First-principles data

| Compound | Symmetry | System | Functional | Result |
|---|---|---|---|---|
| KNa2PS4 | I-42m | on the lattice of KAg2PS4 | MACE-MPA-0 (machine-learned potential) | elastic constant C11 68.24 GPa; elastic constant C12 41.51 GPa; elastic constant C13 32.05 GPa; elastic constant C33 24.06 GPa; elastic constant C44 7.95 GPa |
| Ag2MnSn | Fm-3m | - | MACE-MPA-0 (machine-learned potential) | elastic constant C11 63.62 GPa; elastic constant C12 78.36 GPa; elastic constant C44 34.63 GPa |